C6H4CdNO5P in P2_1/c, No. 14 was studied in hybrid DFT (HSE06), where its calculated band-gap energy equals 3.90 eV. Within hybrid DFT (HSE06), MnAu2(CN)8·8H2O in P-1, No. 2 is found to have a calculated band-gap energy of 3.57 eV. lithium hexafluoromanganate(IV) in P-3m1, No. 164 was studied in hybrid DFT (HSE06), where its calculated band-gap energy equals 5.13 eV. Within hybrid DFT (HSE06), AgAlGeSe4 in I-4, No. 82 is found to have a calculated band-gap energy of 2.46 eV. Experimentally, AgAlGeSe4 (phase not stated) has a band gap of 2.02 eV.